crystal	symmetry	theory	result
tetragonal Cr3 Ni12 Ti1	P4/mmm, tetragonal	r2SCAN	worst-axis ρ0λ 27.6 ×10⁻¹⁶ Ω m²; current spin polarization 18 %
rhombohedral Pt4 Sc3	R3̄, rhombohedral	r2SCAN	worst-axis ρ0λ 22.9 ×10⁻¹⁶ Ω m²
orthorhombic C1 Sb1 Sc4 Si1	Cmcm, orthorhombic	r2SCAN	worst-axis ρ0λ 27.8 ×10⁻¹⁶ Ω m²
tetragonal B2 Ca1 Co1 Ir1	I4̄m2, tetragonal	r2SCAN	worst-axis ρ0λ 90.1 ×10⁻¹⁶ Ω m²
trigonal Mg6 Pd1 Rh2	P3̄m1, trigonal	r2SCAN	worst-axis ρ0λ 22.1 ×10⁻¹⁶ Ω m²
tetragonal Ag3 Cu7	P4/mmm, tetragonal	r2SCAN	worst-axis ρ0λ 8.93 ×10⁻¹⁶ Ω m²
tetragonal Pt1 Sr1 Zn6	P4/mmm, tetragonal	r2SCAN	worst-axis ρ0λ 16.3 ×10⁻¹⁶ Ω m²
Nd3Mn4Sn4	Immm	r2SCAN	worst-axis ρ0λ 42.4 ×10⁻¹⁶ Ω m²
rhombohedral Ca2 Pt9 Y1	R3̄m, rhombohedral	r2SCAN	worst-axis ρ0λ 25.5 ×10⁻¹⁶ Ω m²
orthorhombic Mg1 Ni1 Sn1	Pnma, orthorhombic	r2SCAN	worst-axis ρ0λ 18.3 ×10⁻¹⁶ Ω m²
tetragonal Al2 Mg1 Ni2	P4/mbm, tetragonal	r2SCAN	worst-axis ρ0λ 15.0 ×10⁻¹⁶ Ω m²
tetragonal Ca1 In3 Zn1	I4mm, tetragonal	r2SCAN	worst-axis ρ0λ 61.7 ×10⁻¹⁶ Ω m²